Computed values

| crystal | symmetry | system | theory | quadrupole coupling eQVzz/h of ²⁷Al [MHz] | net spin on the atom (in its Voronoi cell) [electrons] |
|---|---|---|---|---|---|
| 2H-AlN | - | H interstitial neighboring a Hf atom occupying an Al lattice site, charge -1, spin 1/2, about C1 symmetry, nucleus: Al with 4 N at 1.87 to 1.90 Å, 5.38 Å from the atom with the most spin | PBEsol on HSE06 geometries | 2.32 | 0.010 |
| α-Al₂O₃ | R3̄c | Zr atom occupying an Al lattice site neighboring an Y atom occupying an Al lattice site, charge -1, spin 1, about C1 symmetry, nucleus: Al with 6 O at 1.74 to 2.04 Å, 3.31 Å from the atom with the most spin | r²SCAN on HSE06 geometries | -10.5 | 0.005 |